Calculations on iron rhodium phosphide (FeRhP6) (C2/m) with r2SCAN yield a magnetic moment of 0.00 μ_B/atom.
Calculations on SrGeO2S (Cmcm) with r2SCAN yield a bandgap pressure coefficient α_P of 62.1 meV/GPa, a calculated band gap volume deformation potential of -3.39 eV, a calculated V(∂E_g^dir/∂V) of -3.39 eV and a B of 54.6 GPa.
With r2SCAN, we obtain for Hf2Au (I4/mmm) a resistivity–mean free path product along the worst axis of 31.6 ×10⁻¹⁶ Ω m².
With r2SCAN, we obtain for strontium gold tin germanide (Sr2Au3SnGe4) (P-4m2) a bare intraband plasma frequency ħω_p of 3.49 eV, an unscreened plasma energy (minimum over polarisation directions) of 2.21 eV, a position of the lowest plasmon resonance of 12.82 eV, a solar-weighted absorptance of an optically thick sample of 39 %, a luminous transmittance of a 10 nm thick film of 25 % and a hyperbolic bandwidth of 0.00 eV.
With r2SCAN, we obtain for the Ta-Fe-Al compound Ta2FeAl3 (P63/mmc) an average net Bader charge per Ta atom of 0.38 e and an average net Bader charge per Fe atom of -2.59 e.
With r2SCAN, we obtain for niobium vanadium cobalt germanide (NbVCo2Ge2) (Pm) a valence-band separation E_v1 − E_v2 of 0.00 eV.
Calculations on cesium niobium bromide (CsNb4Br11) (Pmma) with r²SCAN+rVV10 yield an elastic stiffness C11 of 81.8 GPa, an elastic stiffness C12 of 23.8 GPa, an elastic stiffness C13 of 16.7 GPa, an elastic stiffness C22 of 77.5 GPa, an elastic stiffness C23 of 9.4 GPa and an elastic stiffness C33 of 32.4 GPa.
With r2SCAN, we obtain for the Sc-Hf-Co compound ScHf5Co6 (Immm) an E_f of -0.41 eV/atom.
Calculations on cesium magnesium sulfide (Cs2Mg3S4) (Ibam) with HSE06 yield a calculated smallest direct gap of 4.58 eV and a calculated band gap in the presence of spin-orbit coupling of 4.53 eV.
Calculations on AgSb6Te10 (R-3m) with r²SCAN+rVV10 yield an E_f of -0.12 eV/atom.
With r²SCAN+rVV10 shifted to the HSE06 gap, we obtain for C14H19NO3 (P21) a static refractive index n(0) of 1.66, an optical permittivity ε_opt of 2.75, a real refractive index (589 nm) of 1.68, a long-wavelength refractive-index anisotropy of 0.123, a refractive-index anisotropy at 589 nm of 0.141 and an Abbe number V_d of 36.
With HSE06, we obtain for barium gold tin sulfide (BaAu2SnS4) (I222) a calculated smallest direct gap of 1.85 eV, a calculated band gap in the presence of spin-orbit coupling of 1.46 eV and a calculated lowest direct bandgap including spin-orbit interaction of 1.81 eV.
With r²SCAN+rVV10, we obtain for C2H8Cl6CuNZr (P21/c) a valence-band separation E_v1 − E_v2 of 0.00 eV.
Calculations on Ba5Cd2Sb4O2 (C2/m) with r²SCAN+rVV10 shifted to the HSE06 gap yield a static refractive index n(0) of 3.26, an optical permittivity ε_opt of 10.6, a real refractive index (589 nm) of 3.70, a long-wavelength refractive-index anisotropy of 0.442, a refractive-index anisotropy at 589 nm of 0.113 and an E_onset (direct absorption, α = 1/μm) of 0.47 eV.
Calculations on sodium cerium yttrium sulfide (Na3Ce2YS6) (C2/m) with r2SCAN yield an average Bader volume of Na of 9.6 Å3, an average Bader volume of Ce of 20.2 Å3, an average Bader volume of Y of 14.6 Å3 and an average Bader volume of S of 34.4 Å3.
With r2SCAN, we obtain for Mg2ZrIn4Sn (I4/mmm) a DOS at E_F of 0.52 per eV per atom.